Calculated properties

Compound  Functional  Smallest bond length between C of the adsorbate and Pt of the surface [Å]  Longest carbon-carbon bond length in the adsorbate [Å]
CHCHCHCHCH_ads on platinum (111)  rev-vdW-DF2  2.04  1.48